Computed values

At the optB88-vdW//rev-vdW-DF2 level, the reaction Ir(MeCp)(cod)* → Ir(cyclo[CCH2CH2CHCHCH2CH2CH])(MeCp)* + H* on Ir(111) precovered with 0.6 (MeCp) per nm² (1.61 nm² cell, cod: 1,5-cyclooctadiene) (remark: the same calculation in rev-vdW-DF2 missed its lab check on clean surfaces' barriers) shows an activation energy (E_a) relative to the adsorbed reactant state of 0.87 eV.
According to rev-vdW-DF2, the dissociation of Al(acac)Cl2* into AlCl2* and acac* on Al/Ni-terminated NiAl(110) (acac: acetylacetonate) (remark: this method missed its lab check) has an activation energy (E_a) relative to the adsorbed reactant state of 0.75 eV and a TS energy vs. gas-phase reactant of -0.30 eV.
According to optB88-vdW//rev-vdW-DF2, (CH3)2NNH2(a) → N(CH3)2(a) + NH2(a), HfN(100), Hf/N termination (remark: the same calculation in rev-vdW-DF2 missed its lab check; the program warned about an electronic state) has an activation energy (E_a) relative to the adsorbed reactant state of 0.20 eV and a TS energy vs. gas-phase reactant of -1.33 eV.
According to r2SCAN+rVV10//rev-vdW-DF2, the reaction AlBrI* → AlBr* + I* on Al-terminated γ-TiAl(110) (remark: the same calculation in rev-vdW-DF2 missed its lab check; the slab's lower magnetic state isn't used) has an activation energy (E_a) relative to the adsorbed reactant state of 0.25 eV.
According to rev-vdW-DF2, the reaction cyclo[CH(O)CHCHCHCH]* → CHCHCHCHCHO* on Ni(111) (remark: this method missed its lab check) has an activation energy (E_a) relative to the adsorbed reactant state of 0.56 eV.
At the rev-vdW-DF2 level, the decomposition of SiHN(CH3)2* into N(CH3)2* + SiH* on the Si-terminated (021) facet of TiSi2 in the C49 structure (cell axes a < c < b) (remark: this method missed its lab check) shows an activation energy (E_a) relative to the adsorbed reactant state of 0.21 eV.
At the rev-vdW-DF2 level, the reaction CHCHCHCC* → CHCHCH* + C2* on Si-terminated PtSi(011) (axes b < a < c) (remark: this method missed its lab check; the surface itself rearranges) shows an activation energy (E_a) relative to the adsorbed reactant state of 2.07 eV.
According to r2SCAN+rVV10//rev-vdW-DF2, the reaction CH2NH* → CH2N* + H* on N-terminated ε-TaN(10-11) (remark: the same calculation in rev-vdW-DF2 missed its lab check) has an activation energy (E_a) relative to the adsorbed reactant state of 1.59 eV and a TS energy vs. gas-phase reactant of -2.07 eV.
At the optB88-vdW//rev-vdW-DF2 level, the reaction Ti(Cp)* → Ti* + (Cp)* on Al-terminated Al3Ti(110) (remark: the same calculation in rev-vdW-DF2 missed its lab check) shows an activation energy (E_a) relative to the adsorbed reactant state of 2.39 eV.
According to RPBE//rev-vdW-DF2, the surface reaction MoO(NH3)Cl3(ads) → MoO(NH2)Cl3(ads) + H(ads) on the Mo/N-terminated (001) plane of β-Mo2N has an activation energy (E_a) relative to the adsorbed reactant state of 1.44 eV.
According to r2SCAN+rVV10//rev-vdW-DF2, the reaction Al(acac)(CH3)2* → Al(CH3)2* + acac* on Ru(0001) (acac: acetylacetonate) (remark: the same calculation in rev-vdW-DF2 missed its lab check; a pose with a barely broken bond is lower; only an estimate, as no saddle converged; further bonds break past the saddle) has an activation energy (E_a) relative to the adsorbed reactant state of 1.20 eV.
According to RPBE//rev-vdW-DF2, AlClI2* → AlI2* + Cl* on Al/Co-terminated CoAl(110) (remark: an adsorbate has partly split) has an activation energy (E_a) relative to the adsorbed reactant state of 1.10 eV.
At the r2SCAN+rVV10//rev-vdW-DF2 level, iodine loss from adsorbed SiI3OH (SiI3OH* → SiI2OH* + I*) on the Mo/Si-terminated (110) slab of tetragonal MoSi2 (remark: the same calculation in rev-vdW-DF2 missed its lab check; the barrier may be too low, as DFT didn't follow the whole path) shows an activation energy (E_a) relative to the adsorbed reactant state of 0.12 eV and a TS energy vs. gas-phase reactant of -2.77 eV.
At the RPBE//rev-vdW-DF2 level, CH3N(CH)CHCN(CH3)CH3(a) → CH3N(CH)CHCN(CH2)CH3(a) + H(a) on the Co(0001) facet shows an activation energy (E_a) relative to the adsorbed reactant state of 0.99 eV.
According to rev-vdW-DF2, the reaction Cu(dmap)2* → Cu(dmap)* + dmap* on Al-terminated θ-CuAl2(001) precovered with 3.8 CH3 per nm² (1.83 nm² cell, dmap: 1-dimethylamino-2-propoxide) (remark: this method missed its lab check on clean surfaces' barriers; the surface itself rearranges; the layer rearranges into a higher form than its reference, and a lower one may exist; the saddle has no imaginary mode on a rigid slab; the search may have missed a lower arrangement of the layer) has an activation energy (E_a) relative to the adsorbed reactant state of 0.02 eV.
According to RPBE//rev-vdW-DF2, Ti(CH3)(NH3)Cl3(a) → Ti(NH3)Cl3(a) + CH3(a), TiN(100), N/Ti termination has an activation energy (E_a) relative to the adsorbed reactant state of 1.30 eV.